[r²SCAN] amorphous In-Ga-Zn oxide (In:Ga:Zn = 2:1:3), In atom (bonded to 6 O; 2.80 Å from the defect) at interstitial H (charge -1; as a hydroxyl; nearest metals Zn at 2.5 Å, Zn at 2.6 Å, In at 2.8 Å, Ga at 3.0 Å and In at 3.2 Å) (remark: not checked against measurements; a learned potential made the glass; it may ionize in a larger cell; metals trap two of the electrons, and in HSE06 such forms are almost never as stable as charge +1; includes a lasting rearrangement of the glass; without the cell's charged background, about 0.2 eV higher per unit of positive charge; with the core hole its sign may differ): initial-state contribution to the In 1s binding energy shift from the average over In atoms in the defect-free film = 0.15 eV, In 1s binding energy shift in the initial-state approximation, relative to the same atom without the defect = 0.03 eV
[r²SCAN] amorphous 5:1:3 indium-gallium-zinc oxide, In atom (bonded to 6 O; 3.55 Å from the defect) at an O vacancy holding one H (charge -1; as H on metal; the missing O was bonded to 2 In, 1 Ga and 1 Zn; nearest metals Ga at 1.8 Å, In at 2.1 Å, In at 2.2 Å, Zn at 2.2 Å and In at 3.5 Å) (remark: not checked against measurements; a learned potential made the glass; it may ionize in a larger cell; metals trap two of the electrons, and in HSE06 such forms are almost never as stable as charge +1; without the cell's charged background, about 0.2 eV higher per unit of positive charge; with the core hole its sign may differ): initial-state contribution to the In 1s binding energy shift from the average over In atoms in the defect-free film = -0.07 eV, In 1s binding energy shift in the initial-state approximation, relative to the same atom without the defect = 0.07 eV